Computed values

Within DFT (PBEsol), RhPt intermetallic (R-3m) is found to have a lattice constant a of 2.725 Å, a lattice constant c of 13.31 Å, a density of 17.34 g/cm³, a mean distance to the nearest neighbour of 2.720 Å, a shortest distance from Pt to its first shell of neighbours of 2.720 Å and a longest distance from Pt to its first shell of neighbours of 2.725 Å.